Calculated properties

orthorhombic Sr<sub>2</sub>AgGa in Amm2, (010) surface, 9.1 Å film / DFT-HSE06 / work function Φ 2.80 eV
chalcopyrite ZnSiAs<sub>2</sub> / CAM-B3LYP / calculated maximum bandgap in the neighbourhood of the Fermi energy 4.400 eV / calculated HOMO-LUMO gap 4.400 eV; vs expt.: band gap = 1.7 eV (chalcopyrite, 298 K)
monoclinic Sc<sub>6</sub>GeTe<sub>5</sub> in C2/m / DFT-PBEsol / E<sub>form</sub> -1.18 eV/atom
SO3 in P21/c, V substituting for S, 1 in 8 / r2SCAN+rVV10 / ΔE<sub>sub</sub> -2.48 eV
Sr2Pd3Ge in R-3m, neutral Ge vacancy, 24-atom cell, from the pure elements / DFT-PBEsol / E<sub>f</sub> 2.40 eV
Ba2IrNiZn6 in R-3m, (10-10) surface, 7.6 Å film / DFT-HSE06 / work function Φ 2.84 eV
Co5PdCu2O2 in I4/mmm / DFT-PBEsol / calculated density 8.513 g cm⁻³ / average nearest-neighbor distance ⟨d<sub>NN</sub>⟩ 2.018 Å / a-axis length 5.111 Å / lattice parameter c 8.366 Å / avg. distance from Pd to its 2 NNs 2.410 Å / avg. distance from Co to its 2 NNs 1.823 Å
orthorhombic Mn<sub>3</sub>Ir<sub>5</sub> in Cmmm, Mn-site Cu (next to 10 Ir and 2 Mn), 1 in 12 / DFT-r2SCAN / a-axis length 7.345 Å / lattice constant b 7.774 Å / lattice parameter c 3.879 Å / average bond length at the dopant site (12 nearest neighbors) 2.692 Å / per-atom volume change ΔV/V<sub>0</sub> -0.357 %
orthorhombic HfS<sub>2</sub> in Cmc2<sub>1</sub> / rev-vdW-DF2 / volume per atom 22.3 Å³ per atom
trigonal MnNi<sub>3</sub>Zn<sub>2</sub> in P-3m1, (10-10) surface, 3.5 Å film / DFT-PBEsol / total magnetic moment per atom 0.78 μ_B/atom
monoclinic HfTeSe<sub>4</sub> in C2/m, ultrathin sheet, 1 layer / DFT (LDA) / calculated E<sub>g</sub> 1.03 eV
Ta<sub>2</sub>Co<sub>3</sub>Sn, thin (10-10)-oriented layer, about 13 Å thick (on the ordered crystal's own axes) / vdW-DF3-opt2 / work function Φ 4.70 eV
orthorhombic TaPt<sub>2</sub>Ni in Pmmn, Ta-site Nb, 1 in 8 / DFT-PBEsol / ΔE<sub>sub</sub> 0.19 eV
YMn6Ge6 in P6/mmm, As substituting for Ge (site 2 of 3), 5.56% As / PBEsol+DMFT / largest paramagnetic-state d-shell local moment at long times 2.056 Bohr magnetons / instantaneous d-shell moment (maximum over sites) 2.704 Bohr magnetons
hexagonal BaPtTe in P6<sub>3</sub>/mmc, neutral Ba vacancy, 24-atom cell, from the pure elements / SevenNet-l3i5 (machine-learned potential) / E<sub>f</sub> 3.29 eV
2H delafossite CuAlO<sub>2</sub>, (10-10) surface, 12.3 Å film / DFT-HSE06 / surface energy per unit area 0.96 J/m2
SiSn in Fmmm, (001) surface, 5.5 Å film, hydrogen-capped / rev-vdW-DF2 / ionization potential 5.02 eV
orthorhombic ZrGa<sub>2</sub> in Cmmm, Zr-site Hf, 12.5% Hf / DFT-PBEsol (remark: doubtful: the k-mesh, or the interpolation on it, may be too coarse) / N(E) within ~0.4 eV of E<sub>F</sub> 0.348 states/eV per atom
tetragonal La<sub>2</sub>Ni<sub>3</sub>GaGe<sub>4</sub> in P-4m2, neutral antisite Ge on the Ni sublattice (4-fold site), 30-atom cell, from the pure elements / GAM (remark: doubtful: it includes the strain energy of another functional's geometry) / E<sub>f</sub> 0.66 eV
orthorhombic ordered Ba<sub>0.75</sub>Ca<sub>0.25</sub>S in Cmmm / DFT-PBEsol / isotropic shear modulus μ (Hill approximation) 27.85 GPa / aggregate Young's modulus Y (VRH) 70.25 GPa / Poisson's ratio ν<sub>H</sub> in the Hill approximation 0.261 / aggregate compressional wave velocity V<sub>P</sub> 4.598 km/s / S-wave velocity of the polycrystalline material 2.614 km/s / θ<sub>D</sub> from elastic constants 279.8 K
Au<sub>2</sub>Cu<sub>3</sub>, thin (001)-oriented layer, about 15 Å thick / DFT-r2SCAN / N(E) within ~0.2 eV of E<sub>F</sub> 0.284 states/eV per atom
monoclinic Fe<sub>4</sub>Co<sub>5</sub>Ni<sub>7</sub> in P2/m / DFT-PBEsol / N(E) within ~0.4 eV of E<sub>F</sub> 0.925 states/eV per atom / near-E<sub>F</sub> spin polarization -45.04 % / highest spin moment of any atom 2.735 Bohr magnetons
triclinic BaSn<sub>2</sub>Te<sub>3</sub> in P-1 / DFT-HSE06 (remark: doubtful) / electron band mass 0.16 m0
trigonal Y<sub>3</sub>Sb<sub>2</sub>Se in P-3m1 / DFT-PBEsol (remark: without LO-TO splitting) / ω<sub>max</sub>(Γ) 188 cm^-1
monoclinic Sb<sub>6</sub>S<sub>4</sub>Te<sub>5</sub> in C2/m / PET-MAD-S 1.6+D3(BJ) (machine-learned potential) / E<sub>form</sub> -0.18 eV/atom
La8P4Se2S in C2/m / PET-OMat-S (machine-learned potential) / bulk modulus B<sub>0</sub> 63 GPa
cubic Ti<sub>2</sub>Ru<sub>6</sub>B in Fm-3m / LAK / N(E) within ~0.4 eV of E<sub>F</sub> 1.018 states/eV per atom
monoclinic In<sub>2</sub>Al in C2/c, (001) surface, 6.7 Å film / MGGAC / work function Φ 4.24 eV
monoclinic PtPdIn in C2/m, neutral Pt vacancy (next to 6 In, 4 Pd and 2 Pt), 36-atom cell / BLYP / N(E) within ~0.4 eV of E<sub>F</sub> 0.372 states/eV per atom
Ga5AlN3Sb3 in Cm, (010) surface, 11.1 Å film / r2SCAN+D3(BJ)+SOC / ionization potential 4.92 eV
trigonal CsMnInCl<sub>6</sub> in P312, (11-20) surface, 6.5 Å film / vdW-DF2 / highest spin moment of any atom 4.368 Bohr magnetons
monoclinic WP<sub>2</sub> in C2/m, P-site Br (6-fold site), 1 in 24 / HISS / N(E) within ~0.4 eV of E<sub>F</sub> 0.199 states/eV per atom